DFT results

With r2SCAN+rVV10, we obtain for rhombohedral La8SiBi3Te4 in R-3m a shear modulus of 31.2 GPa, a Young's modulus of 79.2 GPa, a Poisson ratio of 0.27, a density of 6.86 g/cm³, a hydrostatic bulk modulus of 56.7 GPa and a universal anisotropy index of 2.0.

With HSE06, we obtain for monoclinic K3AgF7 in Cm a calculated band gap of 2.03 eV.

Calculations on trigonal CaCoRuO6 in P312 with HSE06 yield a calculated least direct gap of 1.27 eV.

Calculations on trigonal KRuAsO6 in P312 with r2SCAN yield a field gradient Vzz (O) of 7.93 ×10²¹ V/m², a field gradient's asymmetry (O) of 0.73, a quadrupole coupling size (O) of 4.91 MHz and a highest NQR line (O) of 1.36 MHz.

With r2SCAN+U, we obtain for hollandite-type RbCr4O8 a net moment of 0.69 μB per atom.

With r2SCAN, we obtain for orthorhombic Mg6Ga5Sn in Cmmm a volume of 19.3 Å³ per atom.

With r2SCAN, we obtain for orthorhombic Y2CoP in Amm2 an energy of formation of -0.92 eV per atom.

Calculations on monoclinic Cs2Tl2Se3 in C2/m with r2SCAN+rVV10 yield a band centre from the valence band top (filled shells, Se 4p) of -1.88 eV.